First-principles data

[PBE] LuNi₂B₂C(100) surface (I4/mmm), d_slab = 6.9 Å (remark: doubtful: it includes the strain energy of another functional's geometry): surface energy σ = 2.29 J m⁻²
[PET-OMat-S (machine-learned potential)] Ni2Al5 (R-3m), (11-20) surface, 4.3 Å film: surface energy σ = 1.33 J m⁻²